Calculated properties

| Formula | Space group | Theory | Remark | Average bond length from Br to its 4 closest atoms [Å] |
|---|---|---|---|---|
| rhombohedral KCsO<sub>8</sub>BrCl | R3m | HSE | doubtful: two programs disagree under PBEsol | 1.615 |